First-principles data

When the aqueous cleavage of the B-N bond of B(OH)2-NHSiH3 (a cluster model of SiBN) by HF (3 further explicit waters, etchant at 1 mol/L, associative path) is calculated with PBE0-D3(BJ)/SMD//B3LYP-D4 (remark: this method missed its lab check), the Gibbs free energy of the product complex relative to the separated reactants at 25 °C is -0.7 kJ mol⁻¹.

We ran transition-state theory on ωB97M-V//r2SCAN+rVV10 on the reaction O-H* + Ru(tmm)(CO)3 → O-Ru(CO)3(tmm·H)* (Ru(tmm)(CO)3 = tricarbonyl(trimethylenemethane)ruthenium) at a full inhibitor layer of bis(dimethylamino)dimethylsilane (bound by SiMe2(NMe2)2 + H* → SiC4H12N* + C2H7N; 2.0 per nm²) on beta-Si3N4 (0001) with 6.0 OH and 6.0 NH groups per nm² (1.50 nm² slab cell, gas phase at 10 Pa) (remark: not checked against measurements; a structure isn't fully relaxed; from a constrained structure, not a true saddle; the final products' energy is unknown; the slab has a lower form; with estimated vibrations) and found that its log10 of the site-normalized net reaction rate in s⁻¹ at 150 °C, with competing channels neglected is -43.6, its log10 of the site-normalized net reaction rate in s⁻¹ at 250 °C, with competing channels neglected is -35.5 and its log10 of the site-normalized net reaction rate in s⁻¹ at 350 °C, with competing channels neglected is -29.9.

When a surface Si vacancy on Rh/Si-terminated RhSi(101) (MnP structure) (surface atoms displaced to the lowest-energy structure found in the as-cut cell) is calculated with r2SCAN + transition-state theory with r2SCAN vibrations (remark: this method missed its lab check on pure metals' adatoms; uses lower magnetic states in which it wasn't relaxed), the log10 D of the defect itself, not weighted by its concentration, in cm²/s at 300 °C along [010] is -7.5, the lg(δD) for surface mass transport parallel to [010], δD in cm³/s, T = 100 °C, stoichiometric crystal is -30.2, the lg(δD) for surface mass transport parallel to [010], δD in cm³/s, T = 300 °C, stoichiometric crystal is -23.4 and the lg(δD) for surface mass transport parallel to [010], δD in cm³/s, T = 400 °C, stoichiometric crystal is -21.5.

When substitutional F at the O site in amorphous Ga2O3 (O site, pre-defect bonds to Ga of 1.86/1.86/1.91 Å, EF = EC, vs. ½F2 and ½O2) is calculated with HSE06 (relaxed in HSE06) (remark: a learned potential made the glass; not checked against measurements; one site in one model; includes a lasting rearrangement of the glass), the charged-state formation energy (q = -1) is 0.09 eV.

We ran rev-vdW-DF2 on SiH on Ru(10-11) and found that its closest Si(ads)–Ru(surf) contact is 2.44 angstrom and its d_Si–H of the adsorbed species is 1.50 angstrom.

We ran DD-PBE0 on HSE06 geometries on the C_Si–V_Si center in 4H-carborundum (P63mc) (4H polytype, charge -1, spin 3/2, on the hexagonal site of Si and the quasi-cubic site of Si, about Cs symmetry, nucleus: Si with 4 C at 1.84 to 1.93 Å, 3.52 Å from the atom with the most spin, mean of 2 alike) (remark: the isotropic part lacks core polarization) and found that its Si-29 contact hyperfine constant is 7.88 MHz and its ²⁹Si dipolar hyperfine coupling T (A∥ = a_iso + 2T) is -0.33 MHz.

When the surface reaction SiCl2CH3* → SiClCH3* + Cl* on the Si-terminated PtSi(011) surface (axes b < a < c) is calculated with rev-vdW-DF2, the transition-state Si–Cl bond length for the bond being broken is 2.65 angstrom, the magnitude of the TS imaginary frequency with the slab atoms held fixed is 81 1/cm, the Bader charge on the adsorbate in the transition state (net) is -0.12 e and the zero-point energy correction to the forward activation energy is -0.03 eV.

When Sc-substituted wurtzite GaN (33.3% cation-site substitution) ((0001)-oriented film at -1% biaxial strain, single Ga32Sc16N48 special quasirandom structure, lowest unconstrained polarization-switching path found for 48 formula units) is calculated with LDA (remark: not checked against measurements), the switching barrier Eb is 89.5 meV per formula unit.

When a CH3CHCH surface species on tetragonal MoSi2(110) with Mo and Si in the outermost layer is calculated with optB88-vdW//rev-vdW-DF2 (remark: the same calculation in rev-vdW-DF2 missed its lab check), the formation energy w.r.t. CH4(g) + H2(g) is 2.04 eV.

When a Ga atom (neighbours O at 1.90, 1.90 and 1.91 Å; H at 1.56 Å; nearest metal Ga at 2.92 Å; 1.56 Å from the defect) at an O vacancy holding one H (charge -1; as H on metal; the missing O was bonded to 1 In and 2 Ga; nearest metals Ga at 1.4 Å, In at 1.9 Å, Ga at 2.1 Å, In at 3.4 Å and Ga at 3.5 Å) in amorphous In-Ga-Zn-O (In:Ga:Zn = 1:4:1) is calculated with LAK ΔSCF on r2SCAN geometries (remark: not checked against measurements; a learned potential made the glass; metals trap two of the electrons, and in HSE06 such forms are almost never as stable as charge +1; without the cell's charged background, about 0.2 eV higher per unit of positive charge), the Ga 2p core-level binding energy shift relative to the Ga average in the defect-free film is -0.19 eV.

We ran TASK on r2SCAN geometries on rhombohedral InGaZnO4 (R3m) with B substituting for 25% of the In (3.1×10²¹ dopants per cm³) (non-SOC calculation, crystal with distinct Ga and Zn layers, ordered array of charge-neutral dopants, local symmetry Cs, undoped lattice constants from r2SCAN) (remark: not checked against measurements; the host is distorted throughout the cell) and found that its Ω_cell × rms electron–dopant matrix element Mkk′ for k and k′ 1.12 Å⁻¹ apart at 2.69 eV from the band edge is 22 eV Å³.

We ran harmonic transition-state theory on rev-vdW-DF2 on the reaction ZrCl2* + H* → ZrCl* + HCl* on Si-terminated ZrSi2(021) (axes c < a < b) (remark: this method missed its lab check on barriers) and found that its log10 of the forward rate coefficient in s⁻¹ per surface site at 200 °C, for unit coverages of the reactants is -8.4, its log10 of the forward rate coefficient in s⁻¹ per surface site at 300 °C, for unit coverages of the reactants is -4.5, its log10 of the forward rate coefficient in s⁻¹ per surface site at 400 °C, for unit coverages of the reactants is -1.8 and its base-10 logarithm of the per-site reverse rate constant in s⁻¹ at 300 °C and unit coverages is 12.7.

When the reaction SiH2CH3* + H* → SiH2* + CH4(g) (elimination from an adsorbed fragment; the group's CH3 leaves with the other site's H) at two bonded surface atoms (Ge-SiH2CH3 and Ge-H) on Si(110) slab with the remaining surface sites capped by H atoms (slab area 1.25 nm² per cell) is calculated with HSE06-D3(BJ)//r2SCAN+rVV10 with a CCSD(T) cluster correction (remark: not checked against measurements; the path's product lies well above the lowest), the reaction energy ΔE with the products at infinite separation is 2.10 eV, the reaction energy (to the adsorbed products, before desorption) is 1.96 eV and the energy of desorption of the volatile reaction product is 0.14 eV.

When the gas-phase dissociative ionization e⁻ + PdI → Pd + I⁺ + 2 e⁻ is calculated with ωB97M-V//ωB97X-D3(BJ) (remark: not checked against measurements; includes a large, rough spin-orbit shift), the thermodynamic threshold energy at 0 K is 12.21 eV.

We ran r2SCAN+rVV10//rev-vdW-DF2 on CHCHCHC on Si-terminated NbSi2(10-12) (remark: the same calculation in rev-vdW-DF2 missed its lab check) and found that its formation energy w.r.t. CH4(g) + H2(g) is 4.21 eV.

When the gas-phase reaction Se(OMe)2 → SeH(OMe) + HCHO is calculated with PBE0-D3(BJ) (remark: not checked against measurements), the ΔH_rxn at 298 K is 48.8 kJ mol⁻¹ and the reaction entropy at 298 K and 1 bar is 163 J/(mol K).

When a Ga atom (bonded to 4 O at 1.85 to 1.87 Å) (the higher in coupling of 2 such) in amorphous Ga-Zn-O with Ga:Zn = 5:1 (quenched structure 2, no defects) is calculated with HSE06 on r2SCAN geometries (remark: such values missed their lab check; a learned potential made the glass), the ⁷¹Ga QCC (C_Q) is 19.3 MHz.

We ran RPBE on 3.2 O atoms per nm² between two CsCl-type RhAl(110) crystals (bottom layer named first, in-plane close-packed directions parallel) (remark: the same calculation in r2SCAN missed its lab check; an idealized interface; the parted faces rebuild) and found that its W_sep,min is 2.48 J/m².

When substitutional N at the O site in amorphous InGaZnO4 (O site originally coordinated by two Ga at 1.84 and 1.88 Å and one Zn at 2.03 Å) is calculated with DD-PBE0 (remark: a learned potential made the glass; not checked against measurements, and a related check on crystals missed; one site in one model), the reaction energy Er for occupying the vacant O site from ½N2 (charge state going from 0 to -1, electron chemical potential at the CBM, negative if downhill) is -0.17 eV and the reaction energy Er for occupying the vacant O site from ½N2 (charge state going from +2 to -1, electron chemical potential at the CBM, negative if downhill) is -1.10 eV.

When Nb_Ga in wurtzite gallium mononitride (P63mc) (spin state with total moment 0 μB for defect charge +2 and 1 μB for defect charge +1) is calculated with HSE06 (remark: such barriers missed their lab check, and real ones can be far lower), the Marcus electron-capture barrier, q = +2 is 0.01 eV, the ΔEb for hole capture, q = +1 (classical, from potential energy curves along the configuration coordinate) is 1.11 eV and the Marcus hole-capture barrier, q = +1 is 1.10 eV.

We ran r2SCAN+rVV10 on the etch step (*O)2SiF2 + FNO(g) → (*O)SiF3 + *ONO (FNO breaking the Si-O back bond) on amorphous SiO2 slab carrying 4.1 F atoms per nm² of surface (Si site with initial bond lengths Si-F 1.56, 1.58 Å and Si-O 1.60, 1.61 Å, breaking the 1.61 Å bond, 1.45 nm² cell) (remark: one patch of a glass that a learned potential made; one site of one small amorphous model; the surface is metastable, as it has a lower form) and found that its new Si-F bond length in the product is 1.57 angstrom and its new O-N bond length in the product is 1.66 angstrom.

We ran CCSD(T)//ωB97X-D3(BJ) on the gas-phase ion-pair formation e⁻ + SiMe(OH) → SiMe⁺ + OH⁻ + e⁻ (remark: not checked against measurements) and found that its thermodynamic threshold energy at 0 K is 10.48 eV.

When a surface Si atom (bonded to 3 Si, and to N of the adsorbate; 0.3 Å below the adsorbate-free surface's top heavy atom) beside intact adsorbed NMe3 on bare Si(100) p(2×2) surface with tilted dimers (surface coverage 0.85 nm⁻²) is calculated with HSE06 ΔSCF on r2SCAN+rVV10 geometries, the EB(Si 2p3/2) (adsorbate-free surface E_vac = 0, calibrated to one experimental line) is 105.11 eV and the EB(Si 2p3/2) − EB(substrate Si 2p3/2) is 0.82 eV.

When Al2Ti (Cmmm) (averaged over orientations, grain-boundary-free, specularity parameter 0, a shorter than b) is calculated with PBEsol + a Boltzmann size-effect model (remark: not checked against measurements; its bulk resistivity comes from a calculation that missed its lab check), the film resistivity ρ at t = 5 nm, T = 295 K is 37.5 μΩ·cm, the film resistivity ρ at t = 10 nm, T = 295 K is 28.4 μΩ·cm, the film resistivity ρ at t = 20 nm, T = 295 K is 23.5 μΩ·cm and the film resistivity ρ at t = 50 nm, T = 295 K is 20.5 μΩ·cm.